[optB88-vdW] SSeW (P3m1) (remark: doubtful: it includes the strain energy of another functional's geometry): enthalpy of formation = -0.75 eV per atom